DFT results

Within r2SCAN+rVV10, a neutral Mg atom on Ga's site in H-covered GaN(0001)-(2×2) surface with N adatoms (1.05 nm² surface cell) (remark: this method missed its lab check; the dopant has lost some of that site's bonds; the polar slab has an unscreened field) is found to have a segregation energy from the fifth atomic layer to the top atomic layer (a site that bears an adatom) (negative if favourable) of -0.83 eV.
A neutral Be atom on Ga's site in clean GaN(0001)-2×2 with Ga adatoms (1.05 nm² cell) was studied in rev-vdW-DF2//r2SCAN+rVV10 (remark: r2SCAN+rVV10 missed its lab check; includes a rearrangement of the surface; the polar slab has an unscreened field), where its segregation energy from the fifth atomic layer to the top atomic layer (a site that bears an adatom) (negative if favourable) equals -0.78 eV.